Q: What does HSE06 give for Ba4Ca3ScSb4 (space group I-42m)?
A: The highest Γ-point phonon frequency of the simulation cell is 212.7 cm^-1.

Task: estimate the PET-OMAD-S (machine-learned potential) result for ZrTiGe (space group P4/nmm).
Answer: highest Γ-point phonon frequency of the simulation cell 302.4 cm^-1